Formula & Space group & System & Method & Result & lab value \\
\hline
HfSn$_{2}$PtSe$_{8}$ & No. 156 & niobium atom occupying a tin lattice site (site 1 of 2), substitution level 1/6 & r2SCAN+rVV10 & theoretical HOMO-LUMO energy gap ΔE$_{HL}$ 0.000 eV & - \\
PtAlIn$_{3}$Ga & No. 24 & - & PBEsol & V/N 21 Å³/atom & - \\
Fe$_{5}$Ni$_{4}$ & No. 139 & manganese atom occupying an iron lattice site (next to 4 Fe and 8 Ni), substitution level 1/15 & PBEsol & DOS within ~0.4 eV of E$_{F}$ 1.095 states/eV per atom; spin polarization near E$_{F}$ -31.69 %; cell spin magnetic moment 46.53 μ_B; maximum spin magnetic moment on a single atom 2.641 μ_B & - \\
Y$_{6}$Zn$_{5}$Sn & No. 12 & indium atom occupying a zinc lattice site (site 2 of 3), substitution level 1/10 & optB86b-vdW & DOS within ~0.4 eV of E$_{F}$ 0.742 states/eV per atom & - \\
Sc2PdAg & Fm-3m & - & r2SCAN+SOC & DOS within ~0.4 eV of E$_{F}$ 0.724 states/eV per atom & - \\
Ca$_{2}$Rh$_{4}$AlSi$_{3}$ & No. 21 & arsenic atom occupying a silicon lattice site (4-fold site), substitution level 1/9 & MS-PBEl & DOS within ~0.4 eV of E$_{F}$ 0.416 states/eV per atom & - \\
MnPt$_{7}$ & No. 139 & neutral platinum-site vacancy (site 1 of 3), supercell of 32 atoms, under manganese-rich conditions & PET-OMat-S (machine-learned potential) & formation energy E$_{f}$ 0.8 eV & - \\
AlN & No. 136 & (1 1 0) surface plane, film 13.1 angstroms in thickness & AM05 & theoretical VBM–CBM gap 2.5 eV & bulk AlN (wurtzite, P63mc): band gap 6.0 eV (300 K) \\